Computed values

Sc2Cu2Sn(101) (space group P4/mbm, tetragonal), film thickness 6.2 Å by HSE06 (remark: doubtful: it includes the strain energy of another functional's geometry) -> surface energy 1.4 J/m²
YCoRuGe2(100) (space group I-4m2, tetragonal), film thickness 8.1 Å by rev-vdW-DF2 (remark: doubtful: it includes the strain energy of another functional's geometry) -> surface energy 2.0 J/m²